Computed values

Sc<sub>6</sub>Ge<sub>2</sub>PTe<sub>3</sub> in C2/m by HISS -> calculated band gap 0.00 eV
V<sub>2</sub>Ru<sub>3</sub>Ge<sub>2</sub> in R3m by HISS -> calculated band gap 1.18 eV
Rh<sub>5</sub>Zn<sub>4</sub>Si in P4/mmm, (101) surface, slab thickness = 5.8 Å by N12 -> calculated band gap 0.00 eV
Co<sub>3</sub>Cu, (11-20) thin film, ≈7-Å-thick layer, film plane {110} in the underlying cubic frame, outermost Cu exchanged for Pd by DFT (r2SCAN) -> calculated band gap 0.00 eV
SnPtS4 in P2/m by TASK -> calculated band gap 1.44 eV
η-AuSn<sub>4</sub> in Ccce by MVS -> calculated band gap 0.00 eV
Cs<sub>2</sub>SrSn<sub>2</sub>S<sub>4</sub> in C2/m by DFT (LDA) -> calculated band gap 0.85 eV
WIrRh in P2<sub>1</sub>/m, (010) surface, slab thickness = 6.5 Å by HISS -> calculated band gap 0.00 eV